r2SCANh predicts that Cd<sub>2</sub>Zn<sub>2</sub>PS<sub>2</sub>Br (space group P2<sub>1</sub>) has a magnetic moment per atom of 0.00 μ_B/atom.
hybrid DFT (HSE06) gives PtSc<sub>16</sub>Si<sub>15</sub>O<sub>56</sub> (space group R-3m) a calculated bandgap energy of 5.17 eV.
DFT (r2SCAN) gives Sc<sub>2</sub>Zr<sub>5</sub>GeSe<sub>14</sub> (space group P-1) a flatness of the equilibrium crystal shape of 8.6 and an equilibrium crystal shape (ECS) elongation of 1.02.
DFT (r2SCAN) gives CoBe<sub>3</sub>Zn<sub>2</sub> (space group R-3m) a mass density of 5.98 g/cc, a ΔE vs. competing phases of 59 meV/atom, a cohesive energy of the solid of 3.27 eV atom⁻¹ and a DOS at the Fermi level of 0.29 per eV per atom.
r2SCAN+U gives Li<sub>16</sub>Ni<sub>4</sub>SiO<sub>4</sub>(PO<sub>4</sub>)<sub>7</sub> (space group P1) a G-modulus of 31 GPa and an elastic modulus (E) of 78 GPa.
DFT (PBEsol) gives MgPt<sub>2</sub>Sn<sub>3</sub> (space group I-42d) an average volume per atom of 21.4 Å³/atom.
DFT (r2SCAN) gives Al<sub>7</sub>Ta<sub>16</sub>NbO<sub>48</sub> (space group Cm) (remark: the magnetic order is undecided) a largest site-resolved magnetic moment of 0.19 μB and a saturation magnetic polarisation J<sub>s</sub> of 0.00 T.
DFT (r2SCAN) gives the (011) face of LiAlF<sub>4</sub> (space group P2<sub>1</sub>/c) an ionization energy of 9.62 eV.
DFT (r2SCAN) gives CrTi2O6 (space group I41/amd) a formation energy from the elements of -2.89 eV atom⁻¹.
G0W0 with spin-orbit coupling predicts that Na<sub>2</sub>GaAlTe<sub>4</sub> (space group I-42m) has a calculated bandgap energy of 1.77 eV.
DFT (r2SCAN) gives hexagonal Laves phase YRu<sub>2</sub> a magnetic moment per atom of 0.00 μ_B/atom.
DFT (r2SCAN) gives ZrTe (space group P4/nmm) a formation energy from the elements of -1.00 eV atom⁻¹.
r2SCAN+rVV10 gives the (312) surface of Zn5Sn2Si3N10 (space group I-4) (remark: may be polar) a surface energy of 2.58 J/m2.
hybrid DFT (HSE06) predicts that Mg<sub>13</sub>Co<sub>3</sub>O<sub>16</sub> (space group Pm-3m) has a magnetic moment per atom of 0.00 μ_B/atom.
hybrid DFT (HSE06) gives Rb<sub>2</sub>ScInSe<sub>4</sub> (space group R-3m) a calculated bandgap energy of 2.33 eV.
DFT (r2SCAN) gives CaYZn<sub>17</sub> (space group R3m) an average volume per atom of 15.6 Å³/atom.